Calculated properties

| compound | space group | case | method | remark | theoretical band gap [eV] |
|---|---|---|---|---|---|
| NaLiLaBiSe4 | Pm | 2 + 2 superlattice | DFT-HSE06 | - | 2.11 |
| Cr6CoRh | P-4m2 | 2 + 2 superlattice | MS0 | doubtful: the cell isn't fully relaxed | 0.00 |